amorphous SiO<sub>2</sub> with 4.1 OH/nm², Mo(C6H6)2 adsorbed on a full inhibitor layer of bis(dimethylamino)dimethylsilane (bound by SiMe2(NMe2)2 + H* → SiC4H12N* + C2H7N; 2.1 per nm²), less one molecule per cell,, 1.45 nm² supercell, gas pressure 10 Pa | transition-state theory on HSE06-D3(BJ)//r2SCAN+rVV10 (remark: not checked against measurements; a structure isn't fully relaxed; one patch of a glass that a learned potential made; the reference layer relaxed to a lower form; the slab has a lower form; with estimated vibrations) | log10 of the equilibrium fractional coverage by the intact molecule at 250 °C, ignoring reactions: -5.7
W(110) (clean surface), HfI4 adsorbed on a full inhibitor layer of butanethiol (bound by BuSH → C4H9* + S* + ½ H2; 2.7 per nm²), 1.48 nm² supercell, gas pressure 10 Pa | transition-state theory on rev-vdW-DF2//r2SCAN+rVV10 (remark: not checked against measurements; with estimated vibrations) | log10 of the equilibrium fractional coverage by the intact molecule at 250 °C, ignoring reactions: -9.0
a-Si<sub>3</sub>N<sub>4</sub> with 4.3 NH<sub>2</sub>/nm² and 4.3 NH/nm², PH3 adsorbed, 1.16 nm² supercell, gas pressure 10 Pa | transition-state theory on rev-vdW-DF2//r2SCAN+rVV10 (remark: not checked against measurements; one patch of a glass that a learned potential made; the slab has a lower form) | log10 of the equilibrium fractional coverage by the intact molecule at 250 °C, ignoring reactions: -8.4